Calculated properties

When Ca-doped BaZrO3 perovskite (1 Ca replacing Ba per 8 f.u.) (stress-free, space group Pm, pseudocubic axes a ≤ b ≤ c) is calculated with PBEsol on r²SCAN+rVV10 geometries (remark: not checked against measurements), the ⟨Z*aa⟩ of Zr is 6.05 e, the mean zirconium dynamical effective charge along the b axis is 6.01 e, the mean cc component of the Born effective charge tensor of Zr is 6.09 e, the ⟨Z*aa⟩ of O is -2.91 e, the mean oxygen dynamical effective charge along the b axis is -2.89 e and the mean cc component of the Born effective charge tensor of O is -2.95 e.

We ran PBEsol on r²SCAN+rVV10 geometries on a SrTiO3/SrZrO3 superlattice (perovskite structure, (111) orientation) (alternating slabs of 1 and 3 cation planes, no applied stress, P21/c, pseudocubic basis (a ≤ b ≤ c)) (remark: not checked against measurements) and found that its ⟨Z*aa⟩ of Zr is 6.18 e, its mean zirconium dynamical effective charge along the b axis is 6.16 e, its mean cc component of the Born effective charge tensor of Zr is 6.16 e, its ⟨Z*aa⟩ of O is -2.91 e, its mean oxygen dynamical effective charge along the b axis is -2.91 e and its mean cc component of the Born effective charge tensor of O is -2.91 e.

When a SrTiO3/SrZrO3 superlattice (perovskite structure, (111) orientation) (alternating slabs of 3 and 1 cation planes, no applied stress, P-1, pseudocubic basis (a ≤ b ≤ c)) is calculated with PBEsol on r²SCAN+rVV10 geometries (remark: not checked against measurements), the ⟨Z*aa⟩ of Zr is 6.67 e, the mean zirconium dynamical effective charge along the b axis is 6.70 e, the mean cc component of the Born effective charge tensor of Zr is 6.74 e, the ⟨Z*aa⟩ of O is -3.14 e, the mean oxygen dynamical effective charge along the b axis is -3.12 e and the mean cc component of the Born effective charge tensor of O is -3.15 e.

When perovskite SrZrO3 with 2 Ba for Sr in 8 formula units (one quasi-random cell, stress-free, space group P21/m, pseudocubic axes a ≤ b ≤ c) is calculated with PBEsol on r²SCAN+rVV10 geometries (remark: not checked against measurements), the ⟨Z*aa⟩ of Zr is 5.98 e, the mean zirconium dynamical effective charge along the b axis is 5.95 e, the mean cc component of the Born effective charge tensor of Zr is 6.01 e, the ⟨Z*aa⟩ of O is -2.83 e, the mean oxygen dynamical effective charge along the b axis is -2.83 e and the mean cc component of the Born effective charge tensor of O is -2.87 e.

When an anatase-type TiO2–ZrO2 superlattice with (001) stacking (alternating layers 2 and 2 cation planes thick, no external stress, P21/m structure, ideal anatase setting with a ≤ b) is calculated with PBEsol on r²SCAN+rVV10 geometries (remark: not checked against measurements), the ⟨Z*aa⟩ of Zr is 5.31 e, the mean zirconium dynamical effective charge along the b axis is 5.32 e, the mean cc component of the Born effective charge tensor of Zr is 5.48 e, the ⟨Z*aa⟩ of Ti is 6.20 e, the mean titanium dynamical effective charge along the b axis is 5.69 e and the mean cc component of the Born effective charge tensor of Ti is 5.02 e.